DFT results

[rev-vdW-DF2] NbW2MoS8 (Pmm2), Ta substituting for W (site 2 of 2), 1 in 4: substitution energy = -0.7 eV